When C₁₄H₁₈Cl₂N₂S₂ [#14] is calculated with r²SCAN+rVV10, the me* along b is 1.4 mₑ and the effective electron mass at 4° to the a direction is 4.4 mₑ.
We ran r²SCAN+rVV10 on SiH₂Cl₂ [#43] and found that its electron effective mass along c is 0.50 mₑ, its a-axis electron effective mass is 0.92 mₑ and its me* along b is 1.2 mₑ.
When InSI [#14] is calculated with r²SCAN+rVV10, the electron effective mass at 7° from the normal to the ab plane is 0.27 mₑ, the me* along b is 0.33 mₑ and the effective electron mass at 7° to the a direction is 0.34 mₑ.
When C₃₄H₂₆F₂N₁₀O₄Pd [#2] is calculated with r²SCAN+rVV10, the electron effective mass m* along a direction tilted 14° from the reciprocal axis b* is 4.4 mₑ and the effective electron mass at 10° to the c direction is 23 mₑ.
We ran r2SCAN on EuZrF₇ [#4] and found that its me* along b is 23 mₑ.
We ran r²SCAN+U on Na₄GaCr₃O₈ [#166] and found that its effective mass of electrons in the (001) plane is 1.4 mₑ and its electron effective mass along c is 3.3 mₑ.
When RbAlTi₃O₈ [#8] is calculated with r2SCAN, the me* along b is 1.3 mₑ, the electron effective mass at 22° from the normal to the ab plane is 27 mₑ and the effective electron mass at 22° to the a direction is 44 mₑ.
We ran r2SCAN on LiCdPaS4 [Imma] and found that its me* along b is 3.2 mₑ and its a-axis electron effective mass is 15 mₑ.
When La2Si3O9 [C2/m] is calculated with r2SCAN, the me* along b is 4.3 mₑ and the electron mass 27° off the [101] direction is 15 mₑ.
We ran r2SCAN on K2Cu2TiS4 [P42/mcm] and found that its effective mass of electrons in the (001) plane is 1.1 mₑ and its electron effective mass along c is 1.7 mₑ.
When CdGaSbSe [R3m] is calculated with r²SCAN+rVV10, the effective mass of electrons in the (001) plane is 0.070 mₑ and the electron effective mass along c is 0.073 mₑ.
When C₃₂H₃₀Si₂ [#2] is calculated with r²SCAN+rVV10, the a-axis electron effective mass is 0.67 mₑ and the effective electron mass along a direction 7° from [010] is 14 mₑ.
When Tl₂Ag₂UTe₄ [#12] is calculated with r²SCAN+rVV10, the me* at 9° from the (100) plane normal is 1.9 mₑ, the effective electron mass at 9° to the c direction is 3.6 mₑ and the me* along b is 4.5 mₑ.
When Cd₂NiPaO₆ [#12] is calculated with r²SCAN+U, the electron effective mass along c is 1.2 mₑ, the me* along b is 1.8 mₑ and the effective electron mass along a* is 13 mₑ.
We ran r2SCAN on Mg₃Zr₂TiN₆ [#12] and found that its me* along b is 0.35 mₑ, its effective electron mass at 5° to the c direction is 0.41 mₑ and its me* at 5° from the (100) plane normal is 0.90 mₑ.
When Sr₇H₁₂Cl₂ [#174] is calculated with r2SCAN, the effective mass of electrons in the (001) plane is 4.8 mₑ and the electron effective mass along c is 1.7 mₑ.